| Crystal | Symmetry | Case | Method | Surface energy [J/m2] |
|---|---|---|---|---|
| Nb2O6Pd | C2/c, monoclinic | (100) surface | r²SCAN+U | 0.43 |